Simulation summary

[r²SCAN] LaRu₄P₃ [No. 123]: quadrupole coupling size (Ru) = 33.5 MHz, highest NQR line (Ru) = 9.93 MHz
[r²SCAN] Na3U2NpS6 [C2/m]: magnetic moment = 0.00 μB/atom
[r²SCAN] Rb₃Ac(BO₃)₂ [No. 164]: distance to the next valence band = 0.15 eV
[r²SCAN] Na₄CdTeO₆ [No. 5]: distance to the next valence band = 0.01 eV